Sr3CaSb2 [Immm] | r2SCAN+rVV10 | electric field gradient (EFG) Vzz at calcium nuclei: 0.75 ×10²¹ V/m² | η of the EFG at Ca: 0.64 | magnitude of CQ(Ca): 0.741 MHz | highest Ca NQR frequency: 0.152 MHz | electric field gradient (EFG) Vzz at antimony nuclei: 3.53 ×10²¹ V/m² | η of the EFG at Sb: 0.53
rubidium indium sulfide RbIn3S5 [P2/m] | HSE06 | calculated smallest direct gap: 2.11 eV | calculated Eg (with SOC): 2.11 eV
Sr2ZnH6 [P-3m1] | r2SCAN + SOC | spin-splitting energy ΔE (VB): 0.00 meV | linear spin-splitting coefficient for holes: 0.00 eV Å | SOC-induced conduction-band spin splitting: 0.00 meV | conduction band spin splitting parameter αc: 0.00 eV Å
manganese platinum iridium oxide MnPtIrO6 [P-31c] | r2SCAN+U | DOS at the Fermi level: 0.26 per eV per atom
BaVO3 [C2221] | r2SCAN+U | convex hull distance ΔE_hull: 42 meV atom⁻¹ | D_calc: 6.08 g cm⁻³
barium yttrium telluride BaY4Te6 [Cmcm] | r2SCAN+rVV10 | plasma frequency: 2.36 eV | root mean square (RMS) electron velocity on the Fermi surface: 4.40 ×10⁵ m/s | ρ0λ product: 41.2 ×10⁻¹⁶ Ω m² | min. plasma freq.: 0.78 eV | maximum plasma frequency: 2.87 eV | ρ × λ (best axis): 27.7 ×10⁻¹⁶ Ω m²
Sc2MoNi9 intermetallic [P4/mmm] | r2SCAN | G-modulus: 91.3 GPa | Young modulus: 235 GPa | Poisson ratio: 0.29 | D_calc: 8.17 g cm⁻³ | bulk modulus: 186 GPa | A^U: 0.32
KBC4O8 [Cmcm] | r2SCAN | elastic stiffness C11: 32.0 GPa | elastic stiffness C12: 0.3 GPa | elastic stiffness C13: -0.7 GPa | elastic stiffness C22: 99.1 GPa | elastic stiffness C23: 5.2 GPa | elastic stiffness C33: 34.1 GPa
sodium copper silver arsenide Na4CuAgAs2 [C2/m] | r2SCAN | electron effective mass for density of states calculations: 0.86 m0 | Nc at 300 K: 2e+19 per cm³ | energy difference between the first and second conduction bands: 0.01 eV | hole mass: 0.63 m0 | mh* (DOS): 1.0 m0 | valence band effective density of states Nv at 300 K: 2.6e+19 per cm³
potassium tin selenide K2Sn2Se5 [C2/c], recoil-free γ-ray resonance absorption by tin-119 | r2SCAN+rVV10 | chemical isomer shift of tin relative to SnO2 or CaSnO3: 1.51 mm/s | nuclear quadrupole splitting of Sn: 0.53 mm/s | electric field gradient (EFG) Vzz at tin nuclei: -5.63 ×10²¹ V/m² | η of the EFG at Sn: 0.91
La2Rh5Zn2In intermetallic [P4/mbm] | r2SCAN | electric field gradient (EFG) Vzz at lanthanum nuclei: 10.9 ×10²¹ V/m² | η of the EFG at La: 0.22 | magnitude of CQ(La): 54.3 MHz | highest La NQR frequency: 11.6 MHz | electric field gradient (EFG) Vzz at zinc nuclei: -6.35 ×10²¹ V/m² | η of the EFG at Zn: 0.48
Pd3Pt2In4 intermetallic [C2/m] | r2SCAN | avg. Bader vol. (Pd): 17.6 Å3 | avg. Bader vol. (Pt): 20.9 Å3 | avg. Bader vol. (In): 15.3 Å3